Within GGA-PBEsol, Mn3Co4Si (I4/mmm) is found to have a minimum optical phonon frequency ω_min at the Γ point (imaginary modes negative) of 196.6 cm-1.